Computed values

With LDA, we obtain for monoclinic Ba2PdPtH8 (C2/m) (remark: doubtful: it includes the strain energy of another functional's geometry) an enthalpy of formation of -0.59 eV atom⁻¹.
Calculations on Y6C2NO3 (C2/m) with SevenNet-0 (machine-learned potential) yield an enthalpy of formation of -1.96 eV atom⁻¹.
With PET-OMAD-S (machine-learned potential), we obtain for tetragonal CdSiN2 (I-42d) an enthalpy of formation of -0.69 eV atom⁻¹.
With RPA@r2SCAN, we obtain for monoclinic Ga2Al2N3As (Cm) an enthalpy of formation of -0.58 eV atom⁻¹.
Calculations on In2Al4P3Sb3 (P3m1) with r2SCAN+SOC (remark: doubtful: it includes the strain energy of another functional's geometry) yield an enthalpy of formation of -0.36 eV atom⁻¹.
With LAK, we obtain for orthorhombic Hf2TiZr6Ag3 (Cmmm) (remark: doubtful: it includes the strain energy of another functional's geometry) an enthalpy of formation of 0.03 eV atom⁻¹.
With PET-MAD-S 1.6 (machine-learned potential), we obtain for Ga6P3Sb2As (Cm) an enthalpy of formation of -0.36 eV atom⁻¹.
With PBEsol, we obtain for tetragonal ordered Mg0.25Cd0.75S (I-42m) an enthalpy of formation of -0.84 eV atom⁻¹.